crystal; case; method; remark; E_seg vs. substitutional solute in bulk NiAl (E_seg < 0: segregation favored) [eV]
substitutional Mn at the Ni site of the Σ5 (310)[001] symmetric tilt grain boundary in CsCl-type NiAl; substituting for Ni 1.2 Å from the boundary plane, one solute atom per 0.78 nm²; r2SCAN; not checked against measurements; -0.64